## C2H6N4O4PRb (Fdd2), (110) surface, ending in H over O (out of O2H2), N, C (out of CH), H, H (out of CH), H, ON, OH2 (out of O2H2), 2 N and O, from the bulk band edges
r2SCAN+rVV10 results
ionization potential: 6.9 eV

## Cr(SO4)F(0 0 1) surface (#15), outermost layer a half-occupied layer of Cr, subsurface O, from the bulk band edges
r2SCAN+U results
ionization potential: 9.2 eV

## GaBr2 (gallium bromide) (#52), (1 0 0) face, outermost layer Ga, subsurface a half-occupied layer of Br and 2 Br, from the bulk band edges
HSE06 results
ionization potential: 6.5 eV

## Sr3Lu2O6 (strontium lutetium oxide) (#139), (1 0 1) face, outermost layer O, subsurface Lu, from the bulk band edges
r²SCAN results
ionization potential: 4.2 eV

## HfO2 (Pca21), (110) surface, ending in 2 O over O, from the bulk band edges
HSE06 results
ionization potential: 7.0 eV

## Mg2ZrO4 (magnesium zirconium oxide) (#12), (1 1 -1) face, outermost layer O, subsurface O and Mg, from the bulk band edges
r²SCAN results
ionization potential: 6.3 eV

## Cs3(HSeO4)(SeO4) (#11), (1 0 0) face, outermost layer 2 Cs, subsurface 2 O, from the bulk band edges
r²SCAN results
ionization potential: 5.9 eV

## LaBiOSe2(0 0 1) surface (#129), outermost layer Se, subsurface Bi, from the bulk band edges
HSE06 results
ionization potential: 5.7 eV

## α-GaTe(2 0 -1) surface, outermost layer Te, subsurface Te and Te, from the bulk band edges
r2SCAN+rVV10 results
ionization potential: 4.9 eV
experiment: GaTe (C2/m): ionisation energy 4.95 eV

## PtGeSe(0 1 0) surface (#29), outermost layer Se, subsurface Pt, from the bulk band edges
HSE06 results
ionization potential: 5.9 eV

## BaC2 (barium carbide) (#15), (1 1 1) face, outermost layer C, subsurface Ba, from the bulk band edges
r²SCAN results
ionization potential: 4.8 eV

## B6O (R-3m), (10-11) surface, ending in O over 2 B, from the bulk band edges
HSE06 results
ionization potential: 6.7 eV